Computed values

With r²SCAN, we obtain for a Br-on-Cl substitution in a sheet of ZrNCl (zirconium nitride chloride) (1 out of 8) an ionization energy of 6.68 eV.
With SevenNet-l3i5 (machine-learned potential), we obtain for the (11-20) surface of In3PAsSb (space group P3m1) (4.4 Å film) an E_surf of 0.33 J m⁻².
Calculations on a neutral Si monovacancy in TaSiC2 (space group P3m1, #156) (36-atom cell, μi = μi(pure element)) with SevenNet-l3i5 (machine-learned potential) yield an E_f of 3.81 eV.
Calculations on an isolated sheet of HfZr2TiS8 (space group Amm2, #38) (2-layer-thick film) with PBE+D3(BJ) yield a cleaving energy of 0.39 J m⁻².
With r²SCAN, we obtain for an In-on-Zn substitution (next to 5 Pt and 1 Zn) in Pt3Zn3Ge2 (space group Pm, #6) (1 out of 12) a density of states within about 0.4 eV of the Fermi energy of 0.288 states/eV per atom.
With PBEsol, we obtain for the (10-10) surface of Li2HCl (space group R-3m, #166) (5.8 Å thick) a z_max − z_min of the slab's atomic positions of 6.027 Å and a minimum interatomic distance of 1.823 Å.
With r2SCAN+D3(BJ), we obtain for Na4HF3 (space group Pm-3m, #221) an elastic-constant Debye temperature TD of 514.8 K.
Calculations on Be2TeSe (space group P-4m2, #115) with PBE+D3(BJ) yield a hole effective mass (harmonic mean over directions) of 0.306 m₀.
With PBEsol, we obtain for the (11-20) surface of RuRh (space group R-3m, #166) (8.0 Å thick) a density of states within about 0.2 eV of the Fermi energy of 1.442 states/eV per atom.
Calculations on the (100) surface of CoNiAl2 (space group P21, #4) (4.6 Å thick) with MACE-MPA-0 (machine-learned potential) yield an E_surf of 1.88 J m⁻².
Calculations on the (010) surface of PtNiGeSi (space group Pmc21, #26) (17.7 Å thick) with PBE (remark: doubtful: it includes the strain energy of another functional's geometry) yield an E_surf of 1.61 J m⁻².
Calculations on the (11-20) surface of Pb2SnSe3 (space group P-3m1, #164) (6.4 Å thick) with RPBE yield a vacuum work function of 3.90 eV.
With PBE, we obtain for As substituting for O (next to 2 Rh and 1 Ru) in RuRhO4 (space group P21/c) (6.25% As) an a-axis length of 5.416 Å, a b-axis lattice constant of 4.836 Å, a length of lattice vector c of 5.431 Å, an average distance from the dopant site to its 3 nearest neighbors of 2.155 Å and a per-atom volume change ΔV/V0 of 4.006 %.
With revPBE+D3(BJ), we obtain for ZnSiN2 (space group R-3m) a me* of 0.44 m₀.
With HSEsol, we obtain for a thin film exposing the (11-20) face of Sb (antimony) (thickness ≈ 11 Å, Bi substituted for the outermost Sb) (remark: doubtful: the step to a band edge, which was taken from another method's bands, may not hold here) a vacuum work function of 4.27 eV.
Calculations on a C-on-N substitution (next to 3 Ge) in Ge3Si3N8 (space group P-6, #174) (1 out of 16) with SevenNet-0 (machine-learned potential) yield a substitution energy E_sub of 2.66 eV.
Calculations on the (010) surface of HfZrS4 (space group P21/m, #11) (7.5 Å thick) with HSE06 yield a computed energy gap of 1.94 eV.
With LDA, we obtain for Bi2Nb2TeSe7 (space group Pm, #6) a volume per atom of 26.1 Å³ per atom.
Calculations on Li2AgSn (space group F-43m, #216) with revPBE yield a density of states within about 0.4 eV of the Fermi energy of 0.270 states/eV per atom.
With LDA, we obtain for the (11-20) surface of MnCo (space group P-6m2) (6.1 Å film) (remark: doubtful) a vacuum work function of 4.10 eV.
With rev-vdW-DF2, we obtain for an isolated sheet of 1T-chromium ditelluride (space group P-3m1, #164) (2-layer-thick film) a vacuum work function of 5.24 eV.
Calculations on a neutral O monovacancy (next to 2 Zr) in HfZrO4 (HZO) (space group P-4m2, #115) (supercell of 24 atoms) with HSE06@PBE yield a computed largest energy gap near the Fermi level of 3.701 eV and a computed energy gap between occupied and unoccupied states of 2.071 eV.
Calculations on a C-on-N substitution in layered hexagonal aluminum nitride (1 out of 24) with SevenNet-l3i5 (machine-learned potential) yield a substitution energy E_sub of 3.38 eV.
With PET-MAD-S 1.6 (machine-learned potential), we obtain for the (11-20) surface of Al4P2S3 (space group P-6m2, #187) (7.5 Å thick) an E_surf of 0.96 J m⁻².